Computed values

When a Si vacancy with added 4 H near the interface of SiO2 on 4H-SiC(11-20) (2.3 Å into the 4H-SiC from interface 1) is calculated with r2SCAN (remark: one site in one model; the defect moves or rebonds away from this site; its rebonding leaves an atom further out short of a bond; not checked against measurements), the passivation energy (negative if exothermic) relative to molecular H₂, for EF at the 4H-SiC mid-gap is -5.53 eV. We ran HSE06 on a Ga dangling bond with three N back-bonds plus an added H atom near the interface between SiO₂ and GaN(11̄00) (z = 0.7 Å into GaN, with z = 0 at interface 2) (remark: one site in one model; a lower structure may be missing; not checked against measurements) and found that its passivation reaction energy relative to H₂ molecules, with the Fermi level at GaN midgap (negative if exothermic) is 0.29 eV. We ran r2SCAN on a missing oxygen atom with 2 added hydrogen atoms near the GaN(0001)/Al₂SiO₅ interface (0.8 Å deep in a-Al₂SiO₅ on Ga-face GaN (0001), interface 1) (remark: one site in one model; a lower structure may be missing; not checked against measurements) and found that its passivation reaction energy relative to H₂ molecules, with the Fermi level at GaN midgap (negative if exothermic) is -1.44 eV. We ran HISS on a •N≡Ga2Al dangling bond with an added H, near the interface of Si₃N₄ on polar-face Al₀.₂₅Ga₀.₇₅N (interface 2 (Si₃N₄ on N-polar Al₀.₂₅Ga₀.₇₅N(0001̄)), 1.1 Å into the Al₀.₂₅Ga₀.₇₅N) (remark: one site in one model; a lower structure may be missing; not checked against measurements) and found that its passivation reaction energy relative to H₂ molecules, with the Fermi level at Al₀.₂₅Ga₀.₇₅N midgap (negative if exothermic) is -2.38 eV. We ran r2SCAN on N substituting for O, with H added, near the a-Al₂O₃/a-InGaZnO₄ interface (in the amorphous InGaZnO₄, 2.7 Å away from interface 2) (remark: one site in one model; the defect moves or rebonds away from this site; an unsure charge correction; the passivant doesn't stay bonded at the defect; includes a wider rearrangement of the stack; its depth differs with its charge; not checked against measurements) and found that its passivation reaction energy referenced to H₂ molecules, with the Fermi level at mid-gap of amorphous InGaZnO₄ (negative = exothermic) is -0.88 eV. When B on Si's site with added H near the interface of pseudomorphic Si0.75Ge0.25 on Si(001) (7.5 Å into the Si from interface 1) is calculated with r2SCAN (remark: one site in one model; not checked against measurements), the passivation reaction energy relative to H₂ molecules, with the Fermi level at Si₀.₇₅Ge₀.₂₅ midgap (negative if exothermic) is 0.75 eV. When Sn on Ga's site with added H near the interface of amorphous SiO2 on β-Ga2O3(-201) (2.6 Å from interface 1 on the β-Ga₂O₃ side) is calculated with HISS (remark: one site in one model; not checked against measurements), the passivation reaction energy (negative if exothermic) exchanging atoms with H2 molecules (Fermi level at mid-gap of β-Ga2O3) is -0.71 eV. We ran r2SCAN on a V_O–2H complex near the o-Hf₀.₅Zr₀.₅O₂(100)/a-SiO₂ interface (in the amorphous SiO₂, 1.9 Å away from interface 1) (remark: one site in one model; the passivant doesn't stay bonded at the defect; not checked against measurements) and found that its passivation energy ΔE_pass relative to gas-phase H₂ (negative = exothermic), EF at midgap of orthorhombic Hf₀.₅Zr₀.₅O₂ is -1.01 eV. When the H-decorated V_O near the interface of HfO₂/SiO₂/Si(001), model 2 (1.0 Å inside the amorphous SiO₂ layer from interface 1, the top (001) Si face) is calculated with HSE06 (remark: one site in one model; not checked against measurements), the defect passivation energy with chemical potentials set by H₂ molecules (Fermi energy at Si midgap, negative if exothermic) is 0.11 eV. When W substituting for Ga, with H added, near the a-Al₂O₃/a-InGa₃Zn₂O₈ interface (in the amorphous InGa₃Zn₂O₈, 6.4 Å away from interface 1) is calculated with HISS (remark: one site in one model; includes a wider rearrangement of the stack; an unsure charge correction; not checked against measurements), the passivation reaction energy referenced to H₂ molecules, with the Fermi level at mid-gap of amorphous InGa₃Zn₂O₈ (negative = exothermic) is -2.28 eV. When a Si dangling bond (backed by two Si and one Ge) with added H near the interface of nitrided SiO2 on Si0.75Ge0.25(110) strained to Si (z = 0.7 Å into Si₀.₇₅Ge₀.₂₅, with z = 0 at interface 1) is calculated with HISS (remark: one site in one model; a lower structure may be missing; the same calculation in HSE06 missed its lab check), the passivation reaction energy relative to H₂ molecules, with the Fermi level at Si₀.₇₅Ge₀.₂₅ midgap (negative if exothermic) is -1.23 eV. We ran HISS on a near-interface Si vacancy bearing 3 H atoms in the HfO₂/Si(001) stack (top interface HfO₂/Si(001), no. 1, 3.1 Å on the Si side) (remark: one site in one model; includes a wider rearrangement of the stack; its rebonding leaves an atom further out short of a bond; not checked against measurements) and found that its defect passivation energy with chemical potentials set by H₂ molecules (Fermi energy at Si midgap, negative if exothermic) is -1.55 eV. We ran HSE06 on oxygen vacancy with incorporated hydrogen near the interface between amorphous HfO₂ and the amorphous InGaZnO₄ beneath it (in the amorphous HfO₂, 1.1 Å away from interface 1) (remark: one site in one model; the defect moves or rebonds away from this site; a lower state of another sort isn't counted; a lower structure may be missing; the passivant doesn't stay bonded at the defect; includes a wider rearrangement of the stack; not checked against measurements) and found that its passivation reaction energy referenced to H₂ molecules, with the Fermi level at mid-gap of amorphous InGaZnO₄ (negative = exothermic) is -2.19 eV. When an N dangling bond (backed by two Si) with added H near the interface of Si3N4 on the polar faces of GaN (3.3 Å into the amorphous Si3N4 from interface 1, the Ga face, (0001), of GaN against Si3N4) is calculated with r2SCAN (remark: one site in one model; the defect moves or rebonds away from this site; a lower structure may be missing; not checked against measurements), the passivation reaction energy relative to H₂ molecules, with the Fermi level at GaN midgap (negative if exothermic) is -2.26 eV. We ran r2SCAN on an O vacancy with added H near the interface of amorphous SiO2 on amorphous InGaZnO4 (model 2) (6.6 Å into the amorphous InGaZnO4 from interface 1) (remark: one site in one model; the defect moves or rebonds away from this site; a lower structure may be missing; the passivant doesn't stay bonded at the defect; an unsure charge correction; its depth differs with its charge; not checked against measurements) and found that its passivation reaction energy referenced to H₂ molecules, with the Fermi level at mid-gap of amorphous InGaZnO₄ (negative = exothermic) is -1.24 eV.